Simulation summary

* CsNiI3 (space group P63/mmc): r²SCAN+rVV10 (remark: not the ground state) net magnetic moment 0.40 μB/atom